HfNi₄B₄ (P4₂/nmc) by r2SCAN -> 5d-projected local density of states at the Fermi level per eV per hafnium atom 0.62, 3d-projected local density of states at the Fermi level per eV per nickel atom 0.52, 2p-projected local density of states at the Fermi level per eV per boron atom 0.25
Ni₅P (C2/m) by r2SCAN -> μ_0M_s 0.083 T, spin polarisation at the Fermi level -23 %
MgCrRh₄Ga₂ (P4/mmm) by r2SCAN -> net spin moment 0.00 μ_B/atom
La₂Fe₂Al (P4/mbm) by r2SCAN -> local magnetic moment on La -0.20 μB, local magnetic moment on Fe 2.55 μB, local magnetic moment on Al -0.09 μB
MgC₂S₂O₆F₆ (R3̄) by r²SCAN+rVV10 -> average Bader volume of Mg 4.6 Å^3, average Bader volume of C 3.2 Å^3, average Bader volume of S 4.8 Å^3, average Bader volume of O 16.1 Å^3, average Bader volume of F 15.6 Å^3
Ti₂Rh₃Ir₃ (Pmmm) by r2SCAN -> interband ε_2 averaged over 800–2500 nm 38
La3InTe2 (Immm) by r²SCAN+rVV10 -> absorptive part of the interband relative permittivity at 0.5 eV 33, absorptive part of the interband relative permittivity at 0.75 eV 28, absorptive part of the interband relative permittivity at 1 eV 22, absorptive part of the interband relative permittivity at 1.25 eV 16, absorptive part of the interband relative permittivity at 1.5 eV 13, absorptive part of the interband relative permittivity at 2 eV 8.6
ZrV6Sn6 (P6/mmm) by r2SCAN -> unscreened free-electron (Drude) plasma energy 2.24 eV, lowest principal unscreened plasma frequency 2.08 eV, energy of the lowest plasmon mode 16.20 eV, total solar absorptance of an opaque surface 47 %, light transmittance τ_v of a 10 nm layer 25 %, hyperbolic bandwidth 0.00 eV
Sc2Mg8Ag (P4/mmm) by r2SCAN -> resistivity–mean free path product along the worst axis 20.8 ×10⁻¹⁶ Ω m²
Y₄MgRu₂Ag (R3̄m) by r2SCAN -> unscreened free-electron (Drude) plasma energy 4.21 eV, lowest principal unscreened plasma frequency 4.08 eV, energy of the lowest plasmon mode 10.06 eV, total solar absorptance of an opaque surface 45 %, light transmittance τ_v of a 10 nm layer 28 %, hyperbolic bandwidth 0.00 eV
La₅Zn₂Sn₅ (C2/m) by r2SCAN -> elastic stiffness constant C44 30.7 GPa, elastic stiffness constant C55 16.5 GPa, elastic stiffness constant C66 44.1 GPa, elastic stiffness constant C15 -0.3 GPa, elastic stiffness constant C25 -15.7 GPa, elastic stiffness constant C35 6.9 GPa
CuZn₄Al (Fmmm) by r2SCAN (remark: metallic, and in good metals electrons carry most of the heat) -> bulk-to-shear modulus ratio 3.58, v_l 4.38 km s⁻¹, transverse acoustic velocity 1.98 km s⁻¹, mean sound speed 2.23 km s⁻¹, T_D 269 K, glass limit of κ_lat 0.76 W m⁻¹ K⁻¹